Within r2SCAN, an H atom (neighbours Ga at 1.62 Å (which has 3 O); nearest O at 2.58 and 2.60 Å) at an O vacancy holding one H (charge 0; as H on metal; the missing O was bonded to 1 In and 3 Ga; nearest metals Ga at 1.7 Å, In at 2.2 Å, Ga at 2.3 Å, Ga at 2.4 Å and Ga at 3.0 Å) in amorphous indium gallium zinc oxide with an atomic ratio of In:Ga:Zn = 1:3:2 (remark: a learned potential made the glass; this form is never the stable one in HSE06) is found to have a s-like net spin within the atom's PAW radius of 0.024 electrons.